Calculated properties

According to DFT-r2SCAN, ZnCsAs [C2/m, monoclinic] (remark: doubtful) has an electron effective mass m* of 0.28 m0.
At the DFT-PBEsol level, Sr4SiGeF16 [C2/m, monoclinic] shows an electron effective mass m* of 0.82 m0.